transition state for cleaving the Zn-Se bond of the Zn(OH)(H2O)2-SeH cluster model of ZnSe with water in aqueous solution, 3 further explicit waters, in pure water, hydrolysis; at this point: Zn-Se breaks by B3LYP-D4/C-PCM → internuclear distance of the scissile Zn–Se bond to the leaving group 3.366 Å, imaginary-mode frequency νi (magnitude) 56 cm-1